First-principles data

- zinc metastannate (space group R32): SevenNet-0 (machine-learned potential) elastic constant C44 38.91 GPa, Poisson's ratio (Hill average) 0.379, longitudinal speed of sound in a polycrystal 5.656 km/s, transverse speed of sound in a polycrystal 2.497 km/s, elastic Debye temperature 367.6 K
- 2H-indium monoselenide (space group P6_3/mmc), P = 2 GPa: PBE+D4 shear modulus (Hill average) 18.02 GPa, Young's modulus (Hill average) 47.18 GPa, elastic constant C11 72.79 GPa, elastic constant C12 30.39 GPa, elastic constant C13 23.43 GPa
- TaNb3N4 (space group Pmm2), -3% (001) biaxial strain: GGA-PBE (remark: doubtful) energy relative to the unstrained cell 42.07 meV/atom
- Al3As2Sb (space group Pm): AM05 (remark: doubtful: it includes the strain energy of another functional's geometry) formation energy -0.29 eV/atom
- ZrPtSi2 (space group Pmn2_1): GGA-PBEsol lattice constant a 4.064 Å, lattice constant b 5.750 Å, lattice constant c 5.296 Å, density 9.190 g/cm³, mean distance to the nearest neighbour 2.572 Å, shortest distance from Zr to its first shell of neighbours 2.755 Å
- SiGe7 (space group P-43m), -1.6% biaxial strain in the (111) plane: DFT-LDA (remark: without LO-TO splitting) highest zone-center phonon frequency 403 cm-1
- TiIr3O8 (space group C2/m), +2.4% uniaxial strain along [010]: GGA-PBEsol density of states within about 0.4 eV of the Fermi level 0.416 states/eV per atom, energy relative to the unstrained cell 6.615 meV/atom, uniaxial stress, positive in tension 8.645 GPa
- lanthanum yttrium sulfide (space group P3m1), uniaxial [0001] strain of +3.6%, laterally clamped: GGA-PBE mean distance to the nearest neighbour 2.818 Å, shortest distance from S to its first shell of neighbours 2.690 Å, longest distance from S to its first shell of neighbours 3.788 Å
- FeZrF6 (space group Fm-3m), on the lattice of MnZrF6: GGA-PBEsol theoretical band gap 0.00 eV
- cubic lanthanum aluminum oxide, -1% (111) biaxial strain: r²SCAN (remark: doubtful) hole mass (harmonic mean over directions) 0.914 m_e
- MgNi3Zn3O8 (space group R-3m): PBE+U largest spin moment on one atom 1.660 μB
- SnGeTe2 (space group P4mm): r2SCAN+rVV10 formation energy 0.09 eV/atom